crystal; space group; case; functional; remark; Hall carrier density at 295 K from the absolute value of the average Hall coefficient [×10²² cm⁻³]; Hall-effect mobility at 295 K per nm of carrier mean free path [cm²/(V s)]
lithium silicide Li₂Si; R3̄m; r2SCAN-optimized geometry; PBEsol + Boltzmann transport with a constant mean free path; "the same calculation in r2SCAN missed its lab check; so anisotropic that a polycrystal's value can lie far from the mean"; 1.86; 1.46
Li7Pb2; P-3m1; r2SCAN structure; LAK + Boltzmann transport with a constant mean free path; "the same calculation in r2SCAN missed its lab check; so anisotropic that a polycrystal's value can lie far from the mean"; 0.743; 3.53